[r²SCAN] Ni2Be3Si [P3m1]: bulk modulus = 182 GPa
[r²SCAN] As2 Zn1 [C2/c, #15]: bulk modulus = 65 GPa; vs experimental value: As2 Zn1 (P21/c): bulk modulus = 56 GPa